Computed values

Task: estimate the r2SCAN on HSE06 geometries result for the vacancy-O pair (v_Si–O_i) in diamond cubic Si (space group Fd-3m, #227) (charge +1, spin 1/2, about C2v symmetry, nucleus: Si with 4 Si at 2.33 to 2.38 Å, 2.33 Å from the atom with the most spin, mean of 2 alike).
Answer: spin-up minus spin-down electron count in the atom's Voronoi cell 0.001 electrons